DFT results

According to DFT-r2SCAN, cubic Gd3ZrO (space group Pm-3m, #221) has an intensity reflection coefficient at 450 nm of 52 %, an intensity reflection coefficient at 550 nm of 55 %, an intensity reflection coefficient at 633 nm of 56 % and an intensity reflection coefficient at 650 nm of 56 %.
According to DFT-r2SCAN, tetragonal La2Ni3AuSn4 (space group P-4m2, #115) has an intensity reflection coefficient at 450 nm of 41 %, an intensity reflection coefficient at 550 nm of 47 %, an intensity reflection coefficient at 633 nm of 50 % and an intensity reflection coefficient at 650 nm of 49 %.
According to DFT-r2SCAN, tetragonal GdNi2As2 (space group I4/mmm, #139) has an intensity reflection coefficient at 450 nm of 40 %, an intensity reflection coefficient at 550 nm of 48 %, an intensity reflection coefficient at 633 nm of 53 % and an intensity reflection coefficient at 650 nm of 54 %.
According to DFT-r2SCAN, CrAlGe (space group Fdd2) has an intensity reflection coefficient at 450 nm of 52 %, an intensity reflection coefficient at 550 nm of 48 %, an intensity reflection coefficient at 633 nm of 47 % and an intensity reflection coefficient at 650 nm of 47 %.